DFT results

We ran HISS on a substitutional Li impurity at the Hf site in monoclinic HfO2 (net spin 0 μB at charge -1 and 1 μB at charge -2, in a metastable form at charge -2) (remark: one charge is never the lowest (negative U)) and found that its offset ΔQ of the potential energy curve minima for charge states -1 and -2 is 6.80 amu^½ Å and its maximum atomic displacement between charge states -1 and -2 is 0.83 angstrom. When interstitial Si in alpha-quartz SiO2 [P3221] (net spin 0 μB at charge +4 and 1 μB at charge +3, in a metastable form at charge +4) is calculated with DFT-r2SCAN (remark: one charge is never the lowest (negative U); an unsure charge correction), the offset ΔQ of the potential energy curve minima for charge states +4 and +3 is 8.39 amu^½ Å and the maximum atomic displacement between charge states +4 and +3 is 0.69 angstrom. We ran DD-r2SCAN on a substitutional P impurity at the N site in beta-Si3N4 (on the N site with 3 Si neighbours at a mean 1.74 Å, net spin 1 μB at charge +1 and 0 μB at charge 0, in a metastable form at charge +1) (remark: one charge is never the lowest (negative U)) and found that its offset ΔQ of the potential energy curve minima for charge states +1 and 0 is 4.04 amu^½ Å and its maximum atomic displacement between charge states +1 and 0 is 0.65 angstrom. We ran HISS on Nb on Si's site in 4H-SiC [P63mc] (on the quasi-cubic site of Si, net spin 0 μB at charge +1 and 1 μB at charge 0) and found that its offset ΔQ of the potential energy curve minima for charge states +1 and 0 is 1.00 amu^½ Å and its maximum atomic displacement between charge states +1 and 0 is 0.08 angstrom.